Calculated properties

r2SCAN with the coupling to phonons gives Sc3AsSe2 (C2/c, No. 15) a r2SCAN Sommerfeld coefficient of 9.41 mJ/(mol K²).